Task: estimate the LAK on r²SCAN geometries result for β-Ga2O3 (C2/m) with substitutional Te_Ga at a concentration of 1.6×10²¹ cm⁻³ (4.17% of Ga sites) (periodically repeated neutral dopants, site with 6 O neighbors and point symmetry m, r2SCAN lattice constants of the pristine host, no SOC) (remark: not checked against measurements; another form is close in energy, and other methods may prefer it).
Answer: calculated mean energy of the lowest majority-spin impurity band in the gap (above the valence band edge) 1.00 eV, calculated bottom of the lowest majority-spin impurity band in the gap (above the valence band edge) 0.73 eV, calculated top of the lowest majority-spin impurity band in the gap (above the valence band edge) 1.08 eV, filling of the lowest majority-spin impurity band in the gap 100 %, share on Te of the lowest majority-spin impurity band in the gap 23 % and share on Te's neighbors of the lowest majority-spin impurity band in the gap 62 %

Q: What does HSE06 on r²SCAN geometries give for Te-substituted AlN (P63mc, N-site dopant fraction 2.78%, dopant concentration 1.3×10²¹ cm⁻³) (neutral dopant superlattice, lattice fixed at the undoped r2SCAN value, Cs site, without SOC) (remark: not checked against measurements; the valence band edge is ill-defined)?
A: The calculated mean energy of the lowest majority-spin impurity band in the gap (above the valence band edge) is 0.31 eV, the calculated bottom of the lowest majority-spin impurity band in the gap (above the valence band edge) is 0.21 eV, the calculated top of the lowest majority-spin impurity band in the gap (above the valence band edge) is 0.58 eV, the filling of the lowest majority-spin impurity band in the gap is 100 %, the share on Te of the lowest majority-spin impurity band in the gap is 46 % and the share on Te's neighbors of the lowest majority-spin impurity band in the gap is 8 %.

Task: estimate the TASK on r²SCAN geometries result for SiC (polytype 4H, P63mc) with 3.8×10²⁰ cm⁻³ of Bi impurities at 0.781% occupancy of the C sublattice (dopants: neutral and periodic, site: hexagonal, neighbors: 4 Si, lattice: undoped r2SCAN, site symmetry: 3m, SOC: off) (remark: not checked against measurements; another form is close in energy, and other methods may prefer it; its carriers are neither clearly free nor bound).
Answer: calculated mean energy of the lowest majority-spin impurity band in the gap (above the valence band edge) 0.20 eV, calculated bottom of the lowest majority-spin impurity band in the gap (above the valence band edge) 0.09 eV, calculated top of the lowest majority-spin impurity band in the gap (above the valence band edge) 0.65 eV, filling of the lowest majority-spin impurity band in the gap 100 %, share on Bi of the lowest majority-spin impurity band in the gap 26 % and share on Bi's neighbors of the lowest majority-spin impurity band in the gap 13 %

Task: estimate the LAK on r²SCAN geometries result for 4H-SiC (P63mc) with Mn on 2.78% of the Si sites (1.3×10²¹ cm⁻³) (periodic array of neutral dopants, site beside 4 C (quasi-cubic), at the undoped r2SCAN lattice, site symmetry 3m, no spin-orbit coupling) (remark: not checked against measurements; another form is close in energy, and other methods may prefer it).
Answer: calculated mean energy of the lowest majority-spin impurity band in the gap (above the valence band edge) 1.24 eV, calculated bottom of the lowest majority-spin impurity band in the gap (above the valence band edge) 0.97 eV, calculated top of the lowest majority-spin impurity band in the gap (above the valence band edge) 1.74 eV, filling of the lowest majority-spin impurity band in the gap 82 %, share on Mn of the lowest majority-spin impurity band in the gap 52 % and share on Mn's neighbors of the lowest majority-spin impurity band in the gap 25 %